Simulation summary

reaction Mo(CH2CHCH2)Cp(CO)2* → Mo(CH2CHCH2)(CO)2* + (Cp)* on Mo(110) precovered with 4.6 O per nm², slab area 1.75 × 10⁻¹⁴ cm² per cell by RPBE//rev-vdW-DF2 (remark: the barrier may be too high, as the path starts above the reactants' lowest state; DFT didn't follow the whole path) => activation energy from the adsorbed reactant 2.48 eV
the reaction Zn(C2H5)2* → Zn(C2H5)* + C2H5* on Ru(0001) precovered with 3.1 Me-amd per nm², 1.59 nm² cell, Me-amd: N,N'-dimethylacetamidinate by rev-vdW-DF2 (remark: this method missed its lab check on clean surfaces' barriers) => activation energy from the adsorbed reactant 0.07 eV
surface reaction CNH2_ads → NH2_ads + C_ads at the Al-terminated (10-11) surface of Ni2Al3 by rev-vdW-DF2 (remark: this method missed its lab check) => activation energy from the adsorbed reactant 0.62 eV
the reaction N2O* → NO* + N* on Rh(111) precovered with 3.0 PF3 per nm², 1.01 nm² cell by rev-vdW-DF2 (remark: this method missed its lab check on clean surfaces' barriers; the saddle is mainly another motion than the bond's breaking) => activation energy from the adsorbed reactant 0.17 eV, Ea of the reverse step, with the products adsorbed apart as the reference 2.07 eV, TS energy vs. gas-phase reactant -0.36 eV, transition-state destabilization relative to the clean surface, both energies referenced to the gas (positive = less stable) 0.04 eV
the reaction N2O* → N2* + O* on Ir(111) precovered with 2.5 Me-amd per nm², 1.61 nm² cell, Me-amd: N,N'-dimethylacetamidinate by RPBE//rev-vdW-DF2 => activation energy from the adsorbed reactant 0.05 eV, Ea of the reverse step, with the products adsorbed apart as the reference 1.99 eV, TS energy vs. gas-phase reactant 0.00 eV
Hf(NH2)Br2(a) → Hf(NH2)Br(a) + Br(a) on HfN(100)-Hf/N by optB88-vdW//rev-vdW-DF2 (remark: the same calculation in rev-vdW-DF2 missed its lab check) => activation energy from the adsorbed reactant 0.16 eV